Calculated properties

* KAgZn3S4 [Cm, #8]: HSE06 hybrid DFT ΔHf -0.85 eV/atom